Task: estimate the transition-state theory on rev-vdW-DF2//r2SCAN+rVV10 result for the reaction SiH2(NEt2)2 → C8H21N2Si* + H* (by C-H scission; SiH2(NEt2)2 = bis(diethylamino)silane) on clean Mo(110) (1.12 nm² cell, gas at 10 Pa) (remark: this method missed its lab check on sticking probabilities; crowded by its periodic images; with estimated vibrations).
Answer: log10 of the rate constant of the reaction from the adsorbed state in s⁻¹ (250 °C) 7.7

Q: What does rev-vdW-DF2//r2SCAN+rVV10 give for the reaction O-H* + SiMe3(NMe2) → O-SiMe3* + HNMe2 (SiMe3(NMe2) = (dimethylamino)trimethylsilane) on amorphous SiO2 with 4.1 OH per nm² (1.45 nm² cell) (remark: r2SCAN+rVV10 missed its lab check on barriers; one patch of a glass that a learned potential made; the saddle may be that of another motion; the slab has a lower form)?
A: The activation barrier (from the adsorbed state) is 0.61 eV and the transition-state energy (relative to the separated reactants) is -0.45 eV.